Calculated properties

When a (10-10) slab of Co<sub>2</sub>Fe<sub>2</sub>NiPt [P-3m1] (7.0-Å-thick slab) is calculated with HSE06 hybrid DFT (remark: doubtful: the cells may differ in a second way, such as a distortion that only some of them made, so their differences needn't come from the stated change), the D(E) averaged from about 0.2 eV below to about 0.2 eV above E<sub>F</sub> is 0.368 states/eV per atom, the DOS spin polarization near E<sub>F</sub> is -23.38 % and the maximum site-projected spin moment is 3.406 μB.